formula, space group, case, functional, remark, result
"RhCl(PF3) + N2O → RhOCl(PF3) + N2 (O transfer, gas phase)", -, -, ωB97M-V//ωB97X-D3(BJ), this method missed its lab check on activation energies, "activation enthalpy at 298 K (from separated reactants, triplet path) 75.9 kJ/mol"
4H-SiC, P63mc, "Pd on C's site, 4H polytype, hexagonal (h) C site, charge +2, no free-carrier scattering, 1e20 defects/cm³, averaged over directions", PBEsol (partly with r2SCAN force constants) + T-matrix and Boltzmann transport, "the same calculation in r2SCAN missed its lab check on dopants that give free carriers; the defect's scattering is probably a little low; from a small supercell, whose images affect the defect strongly", lattice thermal conductivity at 300 K (free paths limited by boundaries to 20 nm) 24.5 W/(m K); lattice thermal conductivity at 300 K (free paths limited by boundaries to 100 nm) 54.3 W/(m K); lattice thermal conductivity at 300 K (free paths limited by boundaries to 1000 nm) 98.0 W/(m K)
reaction Co(Me-amd)2* → Co(Me-amd)* + Me-amd* on Al/Co-terminated CoAl(110), -, "Me-amd: N,N'-dimethylacetamidinate", harmonic transition-state theory on RPBE//rev-vdW-DF2, DFT didn't follow the whole path, "log10 of the forward rate constant in s⁻¹ (200 °C) 10.6; log10 of the forward rate constant in s⁻¹ (300 °C) 11.0; log10 of the forward rate constant in s⁻¹ (400 °C) 11.2; log10 of the backward rate constant in s⁻¹ (300 °C, per site at unit coverages) 4.0; log10 of the reaction probability per collision from the gas (300 °C) -8.1"
low-density non-crystalline InGaZnO4 (mass density 4.75 g/cm³), -, "O atom (bonded to 2 In and 2 Zn; 2.98 Å from the defect) at interstitial H (charge +1; as a hydroxyl; nearest metals In at 2.6 Å, In at 2.6 Å, Zn at 2.8 Å, In at 2.8 Å and Zn at 3.0 Å)", r2SCAN, "not checked against measurements; a learned potential made the glass; without the cell's charged background, about 0.2 eV higher per unit of positive charge; with the core hole its sign may differ", initial-state O 1s binding-energy shift (relative to its element's mean in the defect-free film) -0.10 eV; initial-state O 1s binding-energy shift (relative to the same atom without the defect) 0.17 eV
bare W(110), -, "reaction Mo(PhEt)2 → C16H19Mo* + H* (by C-H scission; Mo(PhEt)2 = bis(ethylbenzene)molybdenum) at a full inhibitor layer of 3-hexyne (bound by hexyne → C6H9* + ½ H2; 3.4 per nm²), less one molecule per cell,, 1.48 nm² cell", optB88-vdW//r2SCAN+rVV10, not checked against measurements; a structure isn't fully relaxed, "transition-state energy (relative to the separated reactants) -0.21 eV; shift of the transition-state energy by the inhibitor (inhibited less uninhibited surface, each at its best site) 2.68 eV; reaction energy (from the separated reactants to the adsorbed products) -1.15 eV"
cubic gallium(III) arsenide, -, "native As interstitial, charge 0, spin 1/2, about Cs symmetry, nucleus: As with 1 As at 2.38 Å and 3 Ga at 2.38 to 2.59 Å, part of the defect, 2.38 Å from the atom with the most spin", HSE06, the isotropic part lacks core polarization; in a test radical the isotropic part was over 25% off the all-electron value, principal ⁷⁵As hyperfine value (smallest in size) -108 MHz; principal ⁷⁵As hyperfine value (middle in size) -116 MHz; principal ⁷⁵As hyperfine value (largest in size) 151 MHz
NaZn4Sb3, "P6_3/mmc, #194", DFT-r2SCAN optimised crystal structure, HSE06 + Boltzmann transport with a constant mean free path, "not checked against measurements; its Fermi surface is small, so slight doping could change this greatly; it has a gap, or nearly one, in some functional, so may be no metal", "transverse orbital magnetoresistance Δρ/ρ (averaged over three axes, with field times mean free path at 100 T nm) 9.6 %; transverse orbital magnetoresistance Δρ/ρ (averaged over three axes, with field times mean free path at 1000 T nm) 250 %; longitudinal orbital magnetoresistance Δρ/ρ (averaged over three axes, with field times mean free path at 100 T nm) 3.3 %; longitudinal orbital magnetoresistance Δρ/ρ (averaged over three axes, with field times mean free path at 1000 T nm) 10 %"
amorphous In-Ga-Zn-O (In:Ga:Zn = 4:1:1), -, "O atom (bonded to 3 In and 1 Zn; 2.68 Å from the defect) at an O vacancy holding one H (charge +1; as H on metal; the missing O was bonded to 3 In and 1 Ga; nearest metals In at 2.1 Å, Ga at 2.2 Å, In at 2.3 Å, In at 2.7 Å and Zn at 3.0 Å)", LAK on r2SCAN geometries, such values missed their lab check; a learned potential made the glass, quadrupole coupling C_Q of ¹⁷O 2.22 MHz
In-Ga-O in the amorphous phase (In:Ga at. ratio 1:1), -, "O vacancy (charge +1; the missing O was bonded to 3 Ga; nearest metals Ga at 1.8 Å, Ga at 2.5 Å, Ga at 2.7 Å, In at 3.0 Å and Ga at 3.3 Å)", HSE06, not checked against measurements; a learned potential made the glass; it may ionize in a larger cell, energy relative to the mean of the two neighbouring charge states (positive if this form is never stable) 1.11 eV
gas-phase reaction ZnMe(NEt2) → ZnMe(NHEt) + C2H4, -, -, PBE0-D3(BJ), not checked against measurements, activation enthalpy at 298 K (one step) 258.3 kJ/mol; activation entropy at 298 K and 1 bar (one step) 8 J/(mol K)
O(2×1)/Mo(110) with threefold-hollow adsorption at θ_O = 0.5, -, "surface Mo atom (bonded to O and 10 Mo, and to C of the adsorbate; 0.9 Å below the adsorbate-free surface's top heavy atom) beside intact adsorbed AlMe3, coverage 0.89 × 10¹⁴ cm⁻²", RPBE ΔSCF on r2SCAN+rVV10 geometries, "its lab check passed, but had no case like this; at best metastable, as a reacted form is lower", "core-level Mo 3d5/2 binding energy (from the Fermi level, calibrated to one measured line) 228.12 eV; core-level Mo 3d5/2 binding-energy shift (relative to the substrate's own line) 0.22 eV"
amorphous SiO2 with 4.1 OH per nm², -, "MoOCl4 adsorbed on a full inhibitor layer of bis(dimethylamino)dimethylsilane (bound by SiMe2(NMe2)2 + H* → SiC4H12N* + C2H7N; 2.1 per nm²), less one molecule per cell,, 1.45 nm² cell", optB88-vdW//r2SCAN+rVV10, "not checked against measurements; one patch of a glass that a learned potential made; the adsorbed precursor is ionized, so this holds only at about one per cell; the reference layer relaxed to a lower form; the slab has a lower form", molecular adsorption energy (negative if bound) -0.98 eV